Simulation summary

Si-site P complexed with H in the vicinity of the interface between SiO2 and basal-plane 4H-SiC (0.8 Å from the SiO2/4H-SiC(0001) Si-face interface (interface 1), on the 4H-SiC side) was studied in HISS (remark: one site in one model; the same calculation in HSE06 missed its lab check), where its thermodynamic transition level ε(+2/+1) relative to the 4H-SiC valence band maximum equals 1.18 eV.